Calculated properties

Crystal	System	Theory	Remark	Thermodynamic threshold energy at 0 K [eV]
gas-phase dissociative ionization e⁻ + SiEtCl → SiEt + Cl⁺ + 2 e⁻	-	B2GP-PLYP-D3(BJ)//ωB97X-D3(BJ)	not checked against measurements	17.37
the gas-phase dissociative ionization e⁻ + Me-amd → CH3NC(CH3)N + CH3⁺ + 2 e⁻	parent molecule: the neutral radical of the N,N'-dimethylacetamidinato ligand	CCSD(T)//ωB97X-D3(BJ)	not checked against measurements	12.94
gas-phase dissociative ionization e⁻ + Sb(OMe) → Sb⁺ + OCH3 + 2 e⁻	-	r2SCAN-D4//ωB97X-D3(BJ)	not checked against measurements; an atom's spin-orbit lowering may be too small	11.26
gas-phase ion-pair formation e⁻ + ZnMe(CF3) → Zn(CF3)⁻ + CH3⁺ + e⁻	-	PBE0-D3(BJ)//ωB97X-D3(BJ)	not checked against measurements	11.40
the gas-phase ion-pair formation e⁻ + SiFClI → SiFI⁺ + Cl⁻ + e⁻	-	B2GP-PLYP-D3(BJ)//ωB97X-D3(BJ)	not checked against measurements	8.67
gas-phase dissociative electron attachment e⁻ + TiF3(NMe2) → TiF3 + NMe2⁻	-	PBE0-D3(BJ)//ωB97X-D3(BJ)	not checked against measurements	2.68
gas-phase dissociative electron attachment e⁻ + PH(tBu) → PH + tBu⁻	-	B2GP-PLYP-D3(BJ)//ωB97X-D3(BJ)	not checked against measurements	2.67
neutral loss of OH on electron ionization of gaseous Pb(OH)3 (products: Pb(OH)2⁺ + OH + 2 e⁻)	-	PBE0-D3(BJ)//ωB97X-D3(BJ)	not checked against measurements	10.29
gas-phase ion-pair formation e⁻ + Zr(SMe)4 → Zr(SMe)3⁺ (rearranged) + SMe⁻ + e⁻	-	ωB97M-V//ωB97X-D3(BJ)	not checked against measurements	8.14
gas-phase ion-pair formation e⁻ + BMe(OH) → BMe⁺ + OH⁻ + e⁻	-	ωB97M-V//ωB97X-D3(BJ)	not checked against measurements	12.16
gas-phase DEA channel IrH(PF3)3 + e⁻ → IrH(PF3)2 + PF3⁻	-	B2GP-PLYP-D3(BJ)//ωB97X-D3(BJ)	not checked against measurements	2.65
gas-phase dissociative electron attachment e⁻ + SiMe2(nPr) → SiMe2 + nPr⁻	-	ωB97M-V//ωB97X-D3(BJ)	not checked against measurements	2.47
the gas-phase dissociative ionization e⁻ + Se(SiMe3) → Se + SiMe3⁺ + 2 e⁻	-	r2SCAN-D4//ωB97X-D3(BJ)	not checked against measurements	9.73
gas-phase dissociative ionization e⁻ + ZrCl2(OMe) → ZrCl(OMe) + Cl⁺ + 2 e⁻	-	r2SCAN-D4//ωB97X-D3(BJ)	not checked against measurements; a ground state's spin is unsure	18.41
dissociative ionization of gaseous InF by electron impact to give In + F⁺ + 2 e⁻	-	PBE0-D3(BJ)//ωB97X-D3(BJ)	not checked against measurements	22.65
reaction TaCl5(AsH3)(g) + e⁻ → TaCl5(g) + AsH3⁺(g) + 2e⁻	-	ωB97M-V//ωB97X-D3(BJ)	not checked against measurements	10.19
gas-phase ion-pair formation e⁻ + GeMe3(NHMe) → GeMe2(NHMe)⁺ + CH3⁻ + e⁻	-	ωB97M-V//ωB97X-D3(BJ)	not checked against measurements	9.02
gas-phase DI channel e⁻ + TiCl2(NH2) → 2e⁻ + TiCl(NH2)⁺ + Cl	-	B2GP-PLYP-D3(BJ)//ωB97X-D3(BJ)	not checked against measurements	12.00
gas-phase DEA channel GeH3(NH2) + e⁻ → GeH3 + NH2⁻	-	ωB97M-V//ωB97X-D3(BJ)	not checked against measurements	2.85
gas-phase ion-pair formation e⁻ + Si(NMe2)(OMe)2 → Si(NMe2)(OMe)⁺ + OCH3⁻ + e⁻	-	B2GP-PLYP-D3(BJ)//ωB97X-D3(BJ)	not checked against measurements	9.21
gas-phase dissociative ionization e⁻ + C2F5CH=CH2 → C2F5 + C2H3⁺ + 2 e⁻	parent molecule: 3,3,4,4,4-pentafluoro-1-butene	B2GP-PLYP-D3(BJ)//ωB97X-D3(BJ)	this method's mean absolute error is over its lab check's limit	13.05
electron-impact fragmentation of IF7 gas into the cation IF6⁺ and the atomic anion F⁻	-	PBE0-D3(BJ)//ωB97X-D3(BJ)	not checked against measurements	8.61
the gas-phase dissociative electron attachment e⁻ + Hacac → CH3CCHC(O)CH3 + OH⁻	parent molecule: acetylacetone (enol)	r2SCAN-D4//ωB97X-D3(BJ)	not checked against measurements	3.40
gas-phase ion-pair formation e⁻ + Si(NH2)(NMe2) → Si(NH2)⁺ + NMe2⁻ + e⁻	-	r2SCAN-D4//ωB97X-D3(BJ)	not checked against measurements	10.10
gas-phase DEA reaction HfHF3 + e⁻ → HfHF2⁻ + F	-	CCSD(T)//ωB97X-D3(BJ)	not checked against measurements	6.15
gas-phase dissociative electron attachment e⁻ + ScMe2 → ScMe⁻ + CH3	-	B2GP-PLYP-D3(BJ)//ωB97X-D3(BJ)	not checked against measurements	2.02
gas-phase DEA reaction BF2I + e⁻ → BFI⁻ + F	-	PBE0-D3(BJ)//ωB97X-D3(BJ)	not checked against measurements	5.16
the gas-phase dissociative ionization e⁻ + CHF2CF2CHF2 → CHF2CF2 + CHF2⁺ + 2 e⁻	parent molecule: 1,1,2,2,3,3-hexafluoropropane	r2SCAN-D4//ωB97X-D3(BJ)	-	12.41
reaction CF3CH2OCF2CHF2(g) + e⁻ → CHF2CF2O⁺(g, rearranged) + CF3CH2(g) + 2e⁻	parent molecule: 1,1,2,2-tetrafluoroethyl 2,2,2-trifluoroethyl ether	r2SCAN-D4//ωB97X-D3(BJ)	-	10.98
the gas-phase dissociative electron attachment e⁻ + TaOCl3 → TaCl3⁻ + O	-	CCSD(T)//ωB97X-D3(BJ)	not checked against measurements; a large triples correction; a ground state's spin is unsure	6.87
the gas-phase dissociative electron attachment e⁻ + SnMe(NMe2)3 → Sn(NMe2)3 + CH3⁻	-	ωB97M-V//ωB97X-D3(BJ)	not checked against measurements	2.67
gas-phase DI channel e⁻ + Ru(O)H → 2e⁻ + RuH⁺ + O	-	B2GP-PLYP-D3(BJ)//ωB97X-D3(BJ)	not checked against measurements; a ground state's spin is unsure	13.30